Calculated properties

formula & symmetry & system & method & remark & result \\
\hline
gaseous InMe(SiMe3) & - & name: methyl(trimethylsilyl)indium & binary-encounter-Bethe (BEB) theory on Hartree-Fock orbitals with an ωB97M-V threshold & this method missed its lab check & peak total electron-impact ionization cross section 19.9 Å² \\
gas-phase oxygen transfer Rh(C2H4)2(acac) + N2O → RhO(C2H4)2(acac) + N2 & - & acac: acetylacetonate & transition-state theory with Eckart tunneling on ωB97M-V//ωB97X-D3(BJ) & this method missed its lab check on rates; needs a change of spin, so may be far slower; a far lower saddle may exist & log10 of the rate constant in cm³ molecule⁻¹ s⁻¹ (100 °C, triplet path, high-pressure limit) -37.1; log10 of the rate constant in cm³ molecule⁻¹ s⁻¹ (200 °C, triplet path, high-pressure limit) -31.8; log10 of the rate constant in cm³ molecule⁻¹ s⁻¹ (300 °C, triplet path, high-pressure limit) -28.4; log10 of the rate constant in cm³ molecule⁻¹ s⁻¹ (400 °C, triplet path, high-pressure limit) -25.9 \\
alpha-Al$_2$O$_3$ & - & Mn$_\text{Al}$ center, charge +1, spin 3/2, about C3 symmetry, nucleus: O with 1 Mn at 1.87 Å and 3 Al at 1.88 to 2.02 Å, 1.87 Å from the atom with the most spin, mean of 3 alike & HSE & - & isotropic ¹⁷O hyperfine coupling a 0.12 MHz; axial ¹⁷O hyperfine coupling b (A∥ = a + 2b) 3.70 MHz; quadrupole coupling eQVzz/h of ¹⁷O -4.11 MHz; field-gradient asymmetry η 0.71; net spin on the atom (in its Voronoi cell) 0.022 electrons; net p spin on the atom (in its PAW sphere) 0.006 electrons \\
(0001) face of β-Si$_3$N$_4$ bearing 6.0 NH$_2$ and 6.0 NH per 100 Å² & - & reaction N-H* + PO(OMe)3 → N-PO(OMe)2* + MeOH (first ligand exchange), slab area 1.50 nm² per cell & r2SCAN+rVV10 & not checked against measurements & adsorption energy before reaction (negative if bound) -0.68 eV; reaction energy (from the separated reactants to the separated products) -0.25 eV; reaction energy (from the separated reactants to the separated products, at the best site found) -0.37 eV; reaction energy (from the separated reactants to the adsorbed products, before desorption) -0.66 eV; desorption energy of the gaseous product 0.41 eV \\
bare (110)-oriented Mo & - & band of the C-H stretch of CH3 bonded to two Mo and Pt (the highest in wavenumber of 3 such; one mode per cell) at the reacting site after the step Pt(MeCp)Me3 → Pt(MeCp)Me2* + Me*, supercell cross-section 1.1 nm² & rev-vdW-DF2 & other bonds also changed, which the equation doesn't show; the product may have lower forms & mean length of the stretching bonds 1.105 Å \\
perovskite-type BaZrO$_3$ co-doped on the Zr sublattice with 1 Sc and 1 Ta per 8 formula units & - & lowest-energy configuration in the search, zero-stress geometry, symmetry P4/mmm & r2SCAN+rVV10 & not checked against measurements; its symmetry isn't settled & share of O in the valence band edge 0.99; share of Zr in the conduction band edge 0.53; share of Ta in the conduction band edge 0.37; share of O in the conduction band edge 0.06 \\
an intermediate of the gas-phase ligand exchange Al(CH3)2Cl + Al(N(CH3)2)3 → Al(N(CH3)2)(CH3)Cl + Al(N(CH3)2)2(CH3) & - & singlet, with both the old and the new bonds & ωB97X-D3(BJ) & - & Al-C distance (bond that the reaction breaks) 2.10 Å; Al-C Mayer bond order (bond that the reaction breaks) 0.62; Al-N distance (bond that the reaction breaks) 1.96 Å; Al-N Mayer bond order (bond that the reaction breaks) 0.64; Al-N distance (bond that the reaction forms) 1.92 Å; Al-N Mayer bond order (bond that the reaction forms) 0.67 \\
gaseous OsOCl4 & - & name: tetrachlorooxoosmium & binary-encounter-Bethe (BEB) theory on G0W0 levels//ωB97X-D3(BJ) & not checked against measurements & electron-impact ionization rate coefficient (Maxwellian electrons, kT = 2 eV) 3.6e-16 m³/s; electron-impact ionization rate coefficient (Maxwellian electrons, kT = 3 eV) 3.5e-15 m³/s; electron-impact ionization rate coefficient (Maxwellian electrons, kT = 5 eV) 2.5e-14 m³/s; electron-impact ionization rate coefficient (Maxwellian electrons, kT = 10 eV) 1.4e-13 m³/s \\
otherwise clean AlN(11-20) & - & reaction Cl* + H* → HCl(g) (recombinative desorption) at two bonded surface atoms (Al-Cl and N-H), 1.07 nm² cell & rev-vdW-DF2//r2SCAN+rVV10 & not checked against measurements & reaction energy (to the separated products) 2.46 eV \\
InAlP$_2$ (space group P-4m2) in which Cd replaces 3.12% of the In atoms (3.4×10²⁰ cm⁻³) & - & atomically ordered alloy, neutral dopants on a regular lattice, r2SCAN cell of the dopant-free crystal, SOC off & TASK on r2SCAN geometries & the same calculation in HSE06 missed its lab check; the band edge that is followed isn't the host's outermost in this method & computed change in the band gap on doping (between the host-like band edges) -0.045 eV \\
amorphous SiO$_2$ with 4.1 OH/nm² & - & reaction O-H* + O-SiI3* → (O)2SiI2* + HI (later ligand exchange; following O-H* + SiI4 → O-SiI3* + HI; the grafted Si is bonded to one O of the surface), periodic surface cell, 1.45 nm² & transition-state theory on ωB97M-V//r2SCAN+rVV10 with a CCSD(T) cluster correction & r2SCAN+rVV10 missed its lab check on barriers; one patch of a glass that a learned potential made & log10 of the rate constant of crossing the barrier in s⁻¹ (100 °C) -6.7; log10 of the rate constant of crossing the barrier in s⁻¹ (200 °C) -2.8; log10 of the rate constant of crossing the barrier in s⁻¹ (300 °C) -0.3; log10 of the rate constant of crossing the barrier in s⁻¹ (400 °C) 1.4 \\
amorphous oxide with a metal composition of In:Ga:Zn = 3:2:1 & - & Ga atom (with a share of the trapped electrons; neighbours O at 1.90, 1.92 and 2.12 Å; nearest metal Zn at 2.34 Å; 1.74 Å from the defect) at an O vacancy (charge 0; the missing O was bonded to 1 In, 1 Ga and 2 Zn; nearest metals Ga at 1.7 Å, Zn at 2.0 Å, In at 2.4 Å, Zn at 2.5 Å and Ga at 3.2 Å) & r²SCAN & such values missed their lab check; a learned potential made the glass & quadrupole coupling C_Q of ⁷¹Ga 30.1 MHz; field-gradient asymmetry η 0.50 \\
adsorbate-free Ta (110) facet & - & Hf atom (bonded to 3 N, H and C, and to Ta of the surface) of intact adsorbed HfCp(NMe2)3, θ = 0.81 nm⁻² & r2SCAN on r2SCAN+rVV10 geometries & partly dissociated, with a bond stretched by over 18% & Bader charge of Hf (ground state) 1.94 e; Bader charge of Hf (with the core hole, counting its charge) 1.54 e; adsorbate's gain of Bader electrons with the core hole (which overstates the charge transfer) 1.20 \\
wurtzite GaN & P6$_3$mc, #186 & Be$_\text{i}$-Fe$_\text{Ga}$ associate, charge +1, spin 2, about Cs symmetry, nucleus: Ga with 4 N at 1.88 to 2.02 Å and 1 Be at 2.27 Å, 3.6 Å from the atom with the most spin, mean of 2 alike & PBEsol on HSE06 geometries & - & quadrupole coupling eQVzz/h of ⁶⁹Ga 34.7 MHz; net spin on the atom (in its Voronoi cell) 0.007 electrons \\
wet-etch step in which aqueous HF$_2$⁻ breaks the Sn-O bond of the SnO$_2$ cluster model Sn(OH)$_3$-OSn(OH)$_3$ & - & 1 M etchant, 4 more waters treated explicitly, bond from the metal to the incoming group forms first & LC-ωPBE-D3(BJ)/SMD//B3LYP-D4 & this method missed its lab check; includes the metal's uptake of water; the metal may hold too few waters; forms with a further bridge, which can be much lower, were left out & Gibbs energy of the product complex relative to the separated reactants (25 °C) -136.8 kJ/mol \\
SiO2 on the polar faces of GaN & - & Ga atom (bonded to 3 N at 1.87 to 1.89 Å; 3.2 Å from the defect's centre; 1.1 Å into the GaN from the interface at the Ga face (0001) of GaN) at an O vacancy with added H (charge +1; 0.9 Å into the amorphous SiO2 from the interface at the Ga face (0001) of GaN) in a stack & HSE06 ΔSCF & atoms' shifts narrowly missed their lab check; one small model of the interface & core-level Ga 2p binding-energy shift (relative to the mean line inside the GaN without the defect) 1.48 eV \\
Cl-decorated O vacancy near the interface of amorphous HfO$_2$ on amorphous Al$_2$O$_3$ & - & distance from interface 1 into the amorphous Al$_2$O$_3$: 0.1 Å & HSE & one site in one model; its depth differs with its charge & net spin moment (charge state +2) 1 μB; length of the Cl atom's shortest bond, to Al (charge state +2) 2.380 Å; intrinsic atomic orbital (IAO) charge of the Cl atom (charge state +2) -0.24 e; largest Hirshfeld spin of one atom, on O (charge state +2) 0.73 μB \\
HfO2 & Pca21 & N on O's site next to Zr on Hf's site, charge 0, spin 1/2, on the O site with 3 Hf at a mean 2.10 Å, about C1 symmetry, nucleus: Zr with 6 O at 2.04 to 2.24 Å and 1 N at 2.19 Å, part of the defect, 2.19 Å from the atom with the most spin & DD-PBE0 on HSE06 geometries & the electron may be partly the host's own; the sign means little, as η is near 1 & quadrupole coupling eQVzz/h of ⁹¹Zr -28.5 MHz \\
bare m-ZrO$_2$($\bar{1}$11) surface & - & ligand transfer O* + BF3 → O-BF2* + F*, which hands F to a top Zr atom (originally bonded to 6 O), 1.33 nm^2 surface supercell & ωB97M-V//r2SCAN+rVV10 & not checked against measurements; a higher saddle may lie on the way; the ligand ends on another atom; the saddle covers only a later part of the step & activation barrier (from the adsorbed state) 0.28 eV; transition-state energy (relative to the separated reactants) -2.26 eV \\
H interstitial near the HfO$_2$/GaAs(110) interface & - & 1.7 Å into the amorphous HfO2 from interface 2, the lower (110) face of GaAs against HfO2, bonded to 1 O at charge +1, bonded to 1 Ga + 1 Hf at charge -1 & HSE & one site in one model; a metastable level; the H stays a proton, with its electrons on the stack's own atoms; its depth differs with its charge; this method missed its lab check; includes rebonding & mass-weighted displacement ΔQ between the charge states (0/-1) 7.1 amu^½ Å \\
cubic BN (F-43m) with a 3.12% Si fraction on the B sublattice (2.7×10²¹ cm⁻³) & - & neutral dopants in a periodic supercell, undoped r2SCAN lattice parameters, without SOC & TASK on r2SCAN geometries & the same calculation in HSE06 missed its lab check & optical effective mass (undoped host with as many electrons in rigid bands) 0.420 m_e; unscreened plasma energy (undoped host with as many electrons in rigid bands) 2.95 eV \\
Al(CH3CH(CH2)CH3)2(Me-amd) adsorbed on Al/Cu-terminated η2-CuAl(001) (axes b < c < a) & - & Me-amd: N,N'-dimethylacetamidinate & rev-vdW-DF2 & some starts fell apart, so it may be short-lived & zero-point energy change on adsorption 0.01 eV; net Bader charge on the adsorbate -1.67 e; work function change on adsorption (one adsorbate per 1.48 nm²) -0.19 eV; highest harmonic wavenumber of the adsorbate 3009 cm-1 \\
β-SiC & - & H$_\text{i}$-B$_\text{C}$ associate, 3C polytype, charge 0, C2v symmetry, local vibrational mode: the 2nd highest of 3, a bend or wag of H across its bond to B & HSE06 at r2SCAN's lattice & - & harmonic wavenumber 1567 cm-1 \\
Ge(100)-(2×1) fully covered by OH–Ge–Ge–H dimers, all oriented the same way within the row & - & etch step (*Ge)2(*GeH)Ge(OH) + HCl(g) → (*Ge)2(*GeH)GeCl + H2O(g) (HCl replacing OH), at the Ge (initially O 1.80 Å, Ge 2.44/2.45/2.52 Å) where the 1.80 Å bond breaks, 1.28 nm² cell area & transition-state theory on rev-vdW-DF2//r2SCAN+rVV10 & r2SCAN+rVV10 missed its lab check on barriers; a higher saddle may lie on the way; a proton is already shared or passed in the adsorbed state; the saddle covers only a later part of the step & log10 of the rate constant of crossing the barrier in s⁻¹ (from the adsorbed state, 25 °C) 9.9; log10 of the rate constant of crossing the barrier in s⁻¹ (from the adsorbed state, 250 °C) 11.2; log10 of the rate constant of crossing the barrier in s⁻¹ (from the adsorbed state, 600 °C) 12.0 \\